Simulation summary

| Crystal | Symmetry | Case | Functional | Remark | Result |
|---|---|---|---|---|---|
| non-crystalline In–Ga–Zn oxide with [In]:[Ga]:[Zn] = 1:1:2 | - | O atom (neighbours Ga at 1.86 Å (which has 4 O), Zn at 1.99 Å (4 O), In at 2.17 Å (4 O), Zn at 2.21 Å (5 O); 3.74 Å from the defect) at an O vacancy (charge 0; the missing O was bonded to 2 In and 2 Zn; nearest metals Zn at 1.7 Å, In at 1.8 Å, In at 2.5 Å, Zn at 2.6 Å and Zn at 3.5 Å) | r²SCAN | such values missed their lab check; a learned potential made the glass | electric quadrupole coupling constant C_Q of the O-17 nucleus 3.84 MHz; asymmetry parameter η of the electric field gradient tensor 0.59 |
| amorphous In-Ga-O with In:Ga = 1:1 | - | Ga atom (with a share of the trapped electrons; neighbours O at 1.86, 1.91 and 1.93 Å; nearest metal Ga at 2.43 Å; 2.97 Å from the defect) at interstitial H (charge -1; as a hydroxyl; nearest metals Ga at 2.4 Å, In at 2.6 Å, Ga at 2.9 Å, Ga at 3.0 Å and Ga at 3.1 Å) | r²SCAN ΔSCF | not checked against measurements; a learned potential made the glass; metals trap two of the electrons, and in HSE06 such forms are almost never as stable as charge +1; includes a lasting rearrangement of the glass; without the cell's charged background, about 0.2 eV higher per unit of positive charge | Ga 2p core-level binding energy shift relative to the Ga average in the defect-free film -0.32 eV |
| clean Si(001)-(2×1) surface with a nearby C atom in the nearest equivalent top site without a bond to the reaction site | - | reaction SiH4(g) → SiH3* + H* (dissociative adsorption) at the two atoms of one dimer (bare Si and bare Si), in-plane supercell area 2.36 nm² | transition-state theory on rev-vdW-DF2//r²SCAN+rVV10 | r2SCAN+rVV10 missed its lab check on barriers | log10 r (r in s⁻¹ per free site), from the gas phase at 1 Torr and 400 °C 2.9; log10 r (r in s⁻¹ per free site), from the gas phase at 1 Torr and 600 °C 3.0; log10 r (r in s⁻¹ per free site), from the gas phase at 1 Torr and 800 °C 3.0; log10 r (r in s⁻¹ per free site), from the gas phase at 1 Torr and 1000 °C 3.1; log10 of the surface reaction rate constant in s⁻¹, starting from the adsorbed state, at 400 °C 10.1; log10 of the surface reaction rate constant in s⁻¹, starting from the adsorbed state, at 600 °C 10.5 |
| pristine (1̄11) facet of m-ZrO₂ | - | C atom (in C6H18HfN3; bonded to 3 H and N; one of 6 alike) of the adsorbed product of the step Hf(NMe2)4 → Hf(NMe2)3* + NMe2*, surface coverage 0.75 nm⁻² | r²SCAN ΔSCF on r²SCAN+rVV10 geometries | not checked against measurements; the product may have lower forms | ΔEB(C 1s) vs. C bonded to 3 H and 1 N in Hf(NMe2)4(g) -0.20 eV; carbon 1s chemical shift (initial-state part, relative to carbon bonded to 3 H and N in TDMAH vapour) 0.71 eV; ΔBE_final-state(C 1s) vs. C bonded to 3 H and N in Hf(NMe2)4(g) -0.91 eV |
| amorphous Ga-Zn-O with Ga:Zn = 5:1 | - | O atom (bonded to 3 Ga and 1 Zn; 2.99 Å from the defect) at interstitial H (charge -1; as a hydroxyl; nearest metals Ga at 2.4 Å, Ga at 2.4 Å, Zn at 2.9 Å, Ga at 2.9 Å and Ga at 3.3 Å) | LAK on r²SCAN geometries | such values missed their lab check; a learned potential made the glass; metals trap two of the electrons, and in HSE06 such forms are almost never as stable as charge +1 | electric quadrupole coupling constant C_Q of the O-17 nucleus 2.40 MHz |
| amorphous InGaZnO4 | - | O atom (neighbours Ga at 1.91 Å (which has 4 O), Zn at 2.10 Å (4 O), In at 2.17 Å (4 O), Zn at 2.19 Å (4 O); 2.59 Å from the defect) at interstitial H (charge 0; as H on metal; nearest metals Zn at 1.8 Å, Zn at 2.7 Å, Ga at 3.0 Å, Ga at 3.3 Å and Ga at 3.3 Å) | LAK on r²SCAN geometries | a learned potential made the glass; this form is never the stable one in HSE06 | oxygen-17 isotropic hyperfine coupling (HFC) -32.6 MHz; ¹⁷O hyperfine coupling Axx (smallest-magnitude principal value) -21.7 MHz; intermediate-magnitude principal value of the ¹⁷O hyperfine tensor -22.2 MHz; principal ¹⁷O hyperfine coupling constant of largest magnitude -53.9 MHz |
| clean GaN(101̄0) under +3.0% biaxial strain | - | neutral O atom on N's site, in-plane supercell area 1.40 nm² | rev-vdW-DF2//r²SCAN+rVV10 | r2SCAN+rVV10 missed its lab check; includes a rearrangement of the surface; may include the trapping of the dopant's carrier | segregation energy from the sixth to the fourth atomic layer, negative if favourable 0.06 eV |
| an isolated pair of neutral K and Cd atoms | - | lowest electronic state found, head-on collision, by centre-of-mass energy | scalar-relativistic PBE0 | not checked against measurements | apsis of the collision at 1000 eV 0.591 angstrom; apsis of the collision at 3000 eV 0.4005 angstrom |
| HfO2 | Pca21 | interstitial O, in its lowest form at each charge | HSE | not checked against measurements | ΔE^f (q = 0, hydrostatic, ΔV/V0 = -1.5%) 140 meV; ΔE^f (q = 0, hydrostatic, ΔV/V0 = +1.5%) -140 meV; ΔE_form (-2% biaxial strain, (001) plane, q = 0) 87 meV; ΔE_form (+2% biaxial strain, (001) plane, q = 0) -90 meV; change in defect formation energy at -1% strain under uniaxial stress along [100], charge state 0 20 meV; change in defect formation energy at +1% strain under uniaxial stress along [100], charge state 0 -21 meV |
| α-cristobalite SiO2(101) with 4.9 single silanols per nm² | - | O atom (in a molecule with no bond to the surface; bonded to H and C; accepting 2 H bonds from O, donating an H bond to O) of intact adsorbed MeOH, coverage 0.61 per nm² | PBEsol ΔSCF on r²SCAN+rVV10 geometries | not checked against measurements | O 1s core-level shift relative to O bonded to H and C in gas-phase methanol 0.00 eV |
| Bi₂Pd₂Sr | P2₁/m | structure optimized with r2SCAN, axes chosen so that c > a > b | HSE | without dispersion, so weakly bound layers or chains may lie too far apart | average carrier speed at the Fermi level 7.03 ×10⁵ m/s |
| the transition state of the gas-phase ligand exchange SnCl4 + Zn(C2H5)2 → Sn(C2H5)Cl3 + Zn(C2H5)Cl | - | singlet path | ωB97X-D3(BJ) | - | breaking tin–chlorine bond distance 2.32 angstrom; Mayer bond order of the scissile tin–chlorine bond 0.92; breaking zinc–carbon bond distance 2.01 angstrom; Mayer bond order of the scissile zinc–carbon bond 0.78; forming Sn–C bond length 2.79 angstrom; Mayer bond order (MBO) of the Sn–C bond being formed 0.26 |